DFT results

Li₂MgNa₂Te₄Zn (#8), +2.4% [010] uniaxial strain / r2SCAN / atomic volume 28 Å³/atom